Q: What does LAK + Landauer transport give for interstitial-O-containing asymmetric Σ27 GB in bcc Mo, planes (1 4̄ 1)/(1̄1 4̄ 5), misorientation angle 35.4° (position 83 in the MLIP stability order of 87 sites (most stable = 1), coverage of 0.79 solute atoms per nm²) (remark: the same calculation in r2SCAN missed its lab check on pure metals' clean boundaries; it moved off that site as it relaxed)?
A: The ΔRA relative to the clean boundary is 0.049 fΩ m², the RA is 1.04 fΩ m², the mean electron reflectance with the (1 4̄ 1) grain as the incident side is 55.5 %, the mean electron reflectance with the (1̄1 4̄ 5) grain as the incident side is 54.7 % and the Landauer–Büttiker conductance per unit area is 0.5275 ×10¹⁵ S/m².

Task: estimate the TASK result for a Si dangling bond (backed by two Si and one Ge, a model of the Pb1 centre) near the interface of SiO₂ on strained Si₀.₇₅Ge₀.₂₅(001), lattice-matched in-plane to Si (located in Si₀.₇₅Ge₀.₂₅, interface 1 at a distance of 1.0 Å) (remark: one site in one model; one charge is only metastable; the same calculation in HSE06 failed its lab check on Si and SiC).
Answer: (+1/0) charge transition level above the VBM of Si₀.₇₅Ge₀.₂₅ -0.42 eV

Task: estimate the r2SCAN on HSE06 geometries result for Cl on O's site in monoclinic ZrO2 (P21/c) (charge 0, spin 1/2, on the O site with 3 Zr at a mean 2.09 Å, about C1 symmetry, nucleus: Zr with 6 O at 2.10 to 2.27 Å and 1 Cl at 2.44 Å, with the most spin) (remark: hardly checked against measurements for such a metal; much of the isotropic part may be the PAW potential's error; the isotropic part is numerically unsure by about 3 MHz; the orbital term is left out, and may be large; the isotropic part lacks core polarization; in a test radical the isotropic part was over 25% off the all-electron value).
Answer: isotropic ⁹¹Zr HFCC 48.9 MHz

Task: estimate the HISS result for interstitial H near the interface of monoclinic HfO2(001) on amorphous SiO2 (3.2 Å into the amorphous SiO2 from interface 2, bonded to 1 O at charge +1, bonded to 1 Si at charge -1, Fermi level at the VBM of monoclinic HfO2, against H2 molecules) (remark: one site in one model; not checked against measurements).
Answer: ΔH_f (q = 0) 2.28 eV

Task: estimate the r2SCAN+rVV10 result for 1H-WS₂ monolayer, free-standing, with one top-side S point vacancy and one V atom (remark: this method missed its lab check).
Answer: maximum binding energy over all sites, relative to the free atom (positive = bound) 3.84 eV, transition-state energy for penetration relative to the free atom 0.53 eV, adsorption energy at the most stable site relative to bulk V, negative if more stable than the bulk 1.07 eV, energy of the penetration transition state referenced to bulk V 5.44 eV, energy relative to an adatom on the pristine sheet at its deepest site -1.90 eV and saddle-point energy for permeation through the sheet, relative to an adatom on the pristine sheet 2.47 eV

Task: estimate the r2SCAN ΔSCF result for a Ga atom (neighbours O at 1.82, 1.83, 1.88 and 1.88 Å; nearest metal Ga at 3.00 Å) in amorphous InGaZnO4 (cooled at 3 K/ps) (defect-free, quenched sample 4) (remark: not checked against measurements; a learned potential made the glass).
Answer: Ga 2p core-level binding energy shift relative to the Ga average in the defect-free film 0.08 eV

Q: What does r2SCAN+rVV10 give for one Co atom on a free-standing h-BN sheet, one layer thick, with a 21.8° grain boundary built from 5-7 dislocation cores with B-B bonds (transition-state structure for through-plane migration across the sheet)?
A: The energy penalty for distorting the sheet is 4.48 eV.

Task: estimate the DD-PBE0 on HSE06 geometries result for a molybdenum interstitial in monoclinic hafnium(IV) oxide (#14) (charge +2, spin 1, about Ci symmetry, nucleus: Mo with 6 O at 2.05 to 2.37 Å and 2 Hf at 2.56 Å, part of the defect and with the most spin) (remark: transition-metal guests' couplings missed their lab check; the ground state is unsure; the orbital term is left out, and may be large).
Answer: isotropic ⁹⁵Mo hyperfine coupling a 65.7 MHz and axial ⁹⁵Mo hyperfine coupling b (A∥ = a + 2b) 12.5 MHz

Q: What does rev-vdW-DF2//r2SCAN+rVV10 give for the reaction MoO2Br* + H2 → MoHOBr(OH)* on a-Si₃N₄ with chemisorbed MoO₂Br (NH₂: 4.3 nm⁻², NH: 4.3 nm⁻², formed via N-H* + MoO₂Br₂ → N-MoO₂Br* + HBr) (cell footprint 1.16 nm²) (remark: not checked against measurements; a lower path may exist; its edge-sharing tetrahedra may be unusually reactive; one patch of a glass that a learned potential made; the precursor's own reaction is doubtful; the slab has a lower form)?
A: The activation barrier from the adsorbed state is 1.95 eV and the transition-state energy referenced to the reactants at infinite separation is 1.84 eV.

Task: estimate the LAK + Landauer transport result for the fcc-Cu(111)/B20-PtAl(001) interface (from bottom to top, interface supercell of 17:4 surface cells, strain no more than 1.9%, close-packed rows 6° off those of the crystal before) (remark: the same calculation in r2SCAN missed its lab check on sharp joins of pure metals; an idealized interface; sensitive to the cell, as the crystal has few channels).
Answer: RA 7.16 fΩ m², mean electron reflection probability for incidence from the lower Cu 91.2 %, ⟨R⟩ from the top PtAl side 49.9 % and Landauer–Büttiker conductance per unit area 0.09852 ×10¹⁵ S/m²

Q: What does r2SCAN+rVV10//rev-vdW-DF2 give for the reaction Hf(N(CH3)2)(NH2)* → Hf(N(CH3)2)(NH)* + H* on Hf/N-terminated HfN(100) (remark: the same calculation in rev-vdW-DF2 missed its lab check; the program warned about an electronic state; the barrier may be too low, as DFT didn't follow the whole path)?
A: The forward activation barrier from the adsorbed reactant is 0.84 eV.

Task: estimate the HSE06 (relaxed in HSE06) result for a substitutional chlorine impurity (Cl_O) in an amorphous oxide of Ga and Zn in the atomic ratio 5:1 (at an O site with original Ga–O bond lengths of 1.84, 1.92 and 1.96 Å) (remark: a learned potential made the glass; not checked against measurements; one site in one model).
Answer: (+/-) level's depth below the conduction band minimum -0.36 eV

Task: estimate the PBEsol + Boltzmann transport with a constant mean free path result for La₄Sb₃ (#220) (r2SCAN-relaxed structure) (remark: the same calculation in r2SCAN missed its lab check; without dispersion, so weakly bound layers or chains may lie too far apart; the mean Hall coefficient's sign depends on the scattering that is assumed).
Answer: ordinary Hall effect (OHE) coefficient at 295 K (weak field, negative for electrons) -1.63 ×10⁻¹⁰ m³/C

Task: estimate the HSE06 result for a substitutional phosphorus impurity at the aluminum site in α-aluminum(III) oxide (net spin moment: 1 μB for charge -3, 0 μB for charge -4) (remark: one charge is never the lowest (negative U); an unsure charge correction; such values missed their lab check).
Answer: structural relaxation energy of the q = -3 state from the atomic positions of the q = -4 state 1.77 eV, S (q = -3, from the q = -4 geometry) 40, effective phonon energy at charge -3, -3/-4 configuration coordinate 38 meV, structural relaxation energy of the q = -4 state from the atomic positions of the q = -3 state 1.98 eV, S (q = -4, from the q = -3 geometry) 40 and effective phonon energy at charge -4, -3/-4 configuration coordinate 44 meV

Task: estimate the r2SCAN result for an In atom (bonded to 5 O; 2.51 Å from the defect) at interstitial H (charge +1; as a hydroxyl; nearest metals Zn at 2.4 Å, In at 2.5 Å, Zn at 2.6 Å, In at 2.7 Å and Zn at 2.7 Å) in amorphous In-Zn oxide (In:Zn = 1:1) (remark: such values missed their lab check, which had only other elements; a learned potential made the glass; includes a lasting rearrangement of the glass).
Answer: C_Q(¹¹⁵In) -151 MHz and electric field gradient asymmetry parameter 0.51

Task: estimate the HSE06 (relaxed in HSE06) + transition-state theory with r2SCAN prefactors result for two H at a single O vacancy site in amorphous In Ga oxide with In and Ga in the atomic ratio 3:1 (site mean) (remark: a learned potential made the glass; not checked against measurements; in r2SCAN it would probably ionise first at some sites; a larger cell would probably lower r2SCAN's barrier at most sites).
Answer: log10 k, k in s⁻¹, for the lowest-barrier conversion of two H on metals into one H on metal and one hydroxyl, charge state 0, 100 °C -1.3, log10 k, k in s⁻¹, for the lowest-barrier conversion of two H on metals into one H on metal and one hydroxyl, charge state 0, 250 °C 2.9 and log10 k, k in s⁻¹, for the lowest-barrier conversion of two H on metals into one H on metal and one hydroxyl, charge state 0, 400 °C 5.2

Q: What does HSE06 on r2SCAN geometries give for a Zn atom (bonded to 4 O; 3.10 Å from the defect) at an O vacancy holding two H (charge 0; as two H on metals; the missing O was bonded to 1 In and 2 Ga; nearest metals Ga at 1.8 Å, In at 2.1 Å, Ga at 2.5 Å, Zn at 3.3 Å and Ga at 3.4 Å) in amorphous phase of In-Ga-Zn-O with 2:3:1 cation stoichiometry (remark: such values missed their lab check; a learned potential made the glass)?
A: The ⁶⁷Zn quadrupole coupling C_Q (eQV_zz/h) is -24.6 MHz.

Task: estimate the r2SCAN ΔSCF on r2SCAN+rVV10 geometries result for a surface O atom (bonded to H and Si, and to Al of the adsorbate; donating an H bond to O; 0.1 Å below the adsorbate-free surface's top heavy atom) beside the adsorbed product of the step O-AlMe(OiPr)* + NH3 → O-Al(NH2)(OiPr)* + CH4 (earlier: AlMe2(OiPr) monomer binds at O-H and loses Me as CH4) on α-cristobalite SiO₂ (101) with silanol number α_OH = 4.9 nm⁻² (single silanols) (surface coverage 0.61 nm⁻²) (remark: its lab check passed, but had no case like this; the product may have lower forms).
Answer: O 1s binding energy (referenced to the vacuum level of the adsorbate-free surface, calibrated to one measured line) 539.99 eV, O 1s core-level shift with respect to the substrate line 2.02 eV, initial-state contribution to the substrate-referenced oxygen 1s binding-energy shift 1.76 eV and O 1s XPS shift due to final-state effects, measured from the substrate's own peak 0.26 eV

Task: estimate the ωB97M-V//r2SCAN+rVV10 result for the ligand transfer F* + HCl → Cl* + HF, which hands Cl to a top Al atom (originally bonded to 4 F and 2 O) on amorphous AlOF (simulation cell with a 1.39 nm² cross-section parallel to the surface) (remark: r2SCAN+rVV10 missed its lab check on barriers; a higher saddle may lie on the way; one site of one small amorphous model; the barrier may be largely the molecule's release from another site; the saddle may be that of another motion; the starting site has a lower form).
Answer: activation energy from the adsorbed state 0.79 eV, energy of the TS referenced to the separated reactants 0.20 eV, reverse barrier height referenced to an intermediate 0.59 eV and overall barrier including desorption (largest rise from any state to a later one) 0.87 eV

Q: What does HSE06-D3(BJ) on r2SCAN+rVV10 geometries give for a single fluorine atom on a perfect, unsupported monolayer of hexagonal BN (at the TS for diffusion through the layer) (remark: bonds of the sheet break open)?
A: The total magnetic moment is 1 μB and the computed zone-center energy gap in a periodic sheet of 72 atoms is 4.29 eV.

Q: What does r2SCAN-D4//ωB97X-D3(BJ) give for the gas-phase reaction HfCpCl3 + cyclo[CH2SiH2CH2SiH2] → Hf(CH2SiH2CH2SiH2(cyclo[CHCHCHCHCH]))Cl3 (second reactant: a molecular model of a carbosilane ring of two Si; surface modeled: a low-k organosilicate) (remark: not checked against measurements; another of the model's groups binds in the highest saddle, which may lie too low)?
A: The activation enthalpy ΔH‡ at 298 K for the singlet pathway from isolated reactants is 197.1 kJ mol⁻¹.

Q: What does RPBE ΔSCF on r2SCAN+rVV10 geometries give for a Cl atom (bonded to Si, and to Ir of the surface; Cl-Si 2.43 Å, Cl-surface Ir 2.42 Å; one of 2 alike) of intact adsorbed SiHCl3 on clean Ir(111) surface (surface coverage 0.98 nm⁻²) (remark: not checked against measurements; partly dissociated, with a bond stretched by over 18%; at best metastable, as a reacted form is lower)?
A: The Cl 2p3/2 core-electron binding energy shift (ΔCEBE) relative to Cl bound to Si in an isolated SiHCl₃ molecule once the adsorbate-free substrate's work function is added is -3.00 eV.

Task: estimate the LDA on r2SCAN geometries result for slip by [100] on (013) in moly disilicide (#139) (interplanar spacing 2.00 Å at the slip plane) (remark: not checked against measurements).
Answer: unstable stacking-fault energy, relaxed only along the normal 3084 mJ/m²

Task: estimate the r2SCAN result for B on Al's site next to C on N's site in wurtzite AlN (P63mc) (charge -1, atom: C with 1 B at 1.63 Å and 3 Al at 1.94 to 1.95 Å, part of the defect).
Answer: ground-state q_Bader(C) -2.80 e